First-principles data

Ba2Ca8ZnCd in I4/mmm / PBEsol / N(E) within ~0.4 eV of EF: 1.169 states/eV per atom / Hill shear modulus: 10.27 GPa / modulus of elasticity (Hill average): 26.04 GPa / highest zone-center phonon frequency of the computed cell: 176.7 cm⁻¹ / alloy formation enthalpy from the P4/mmm parent compounds BaCa4Zn and BaCa4Cd: 2.324 meV per atom / Hill-averaged Poisson ratio: 0.267
orthorhombic Ga3AlP2Sb2 in Cmm2, +3% uniaxial strain parallel to [001] / r2SCAN (remark: without LO-TO splitting) / highest-frequency Γ mode without LO–TO splitting: 383 cm⁻¹